crystal  system  theory  remark  result
reaction Si(CH3)2(OCH(CH2N(CH3)2)(CH3))* → Si(CH3)(OCH(CH2N(CH3)2)(CH3))* + CH3* on Ni(111)  -  RPBE//rev-vdW-DF2  -  activation barrier relative to the adsorbed reactant 0.70 eV
reaction Ru(C6H6)(chd)* → Ru(cyclo[CH2CHCHCHCHCH])(C6H6)* + H* on Ru(10-15) precovered with 5.9 O per nm²  1.69 nm² cell, chd: 1,3-cyclohexadiene  optB88-vdW//rev-vdW-DF2  the same calculation in rev-vdW-DF2 missed its lab check on clean surfaces' barriers; the layer rearranges into a higher form than its reference, and a lower one may exist; an adsorbate's ring lies on the surface, and has nearly left its metal; the barrier may be far too high, as the path may not begin at the reactant's lowest pose; the search may have missed a lower arrangement of the layer; the barrier may be too low, as DFT didn't follow the whole path  activation barrier relative to the adsorbed reactant 0.56 eV
loss of one H atom from adsorbed HCOOH to the Ir(211) surface, leaving COOH* and H*, at a CH2CHCH2 precoverage of 1.8 per nm²  lateral cell area: 1.09 nm²  RPBE//rev-vdW-DF2  -  activation barrier relative to the adsorbed reactant 0.16 eV; activation barrier for the back reaction starting from separately adsorbed products 1.16 eV
reaction Ni(EtCp)2* → Ni(cyclo[C(CHCH3)CHCHCHCH])(EtCp)* + H* on Al-terminated NiAl(100)  -  RPBE//rev-vdW-DF2  -  activation barrier relative to the adsorbed reactant 1.06 eV; E_a,app (from the gas-phase reactant) 0.39 eV